Calculated properties

hydroxylated α-Al2O3(0001) surface with 15.3 bridging OH groups per nm², O atom (in C8H10O2Ru; bonded to C; one of 2 alike) of the adsorbed product of the step Ru(dmbd)(CO)3 → Ru(dmbd)(CO)2* + CO (dmbd = 2,3-dimethylbutadiene), θ = 0.73 nm⁻² by r2SCAN ΔSCF on r2SCAN+rVV10 geometries (remark: its lab check passed, but had no case like this; the product may have lower forms) → core-level O 1s binding energy (from the vacuum level of the adsorbate-free surface, calibrated to one measured line) 537.70 eV, core-level O 1s binding-energy shift (relative to the substrate's own line) 3.46 eV, initial-state part of the O 1s shift (relative to the substrate's own line) 3.51 eV, final-state (screening) part of the O 1s shift (relative to the substrate's own line) -0.05 eV
amorphous SiO2 with 4.1 OH per nm², surface O atom (bonded to Si, and to S of the adsorbate; 2.3 Å below the adsorbate-free surface's top heavy atom) beside adsorbed atomic S, coverage 0.69 per nm² by r2SCAN ΔSCF on r2SCAN+rVV10 geometries (remark: its lab check passed, but had no case like this; one small patch, and a learned potential made the glass; the surface is metastable, as it has a lower form; a bond of the surface opens) → core-level O 1s binding energy (from the vacuum level of the adsorbate-free surface, calibrated to one measured line) 538.47 eV, core-level O 1s binding-energy shift (relative to the substrate's own line) 0.27 eV, initial-state part of the O 1s shift (relative to the substrate's own line) 0.78 eV, final-state (screening) part of the O 1s shift (relative to the substrate's own line) -0.51 eV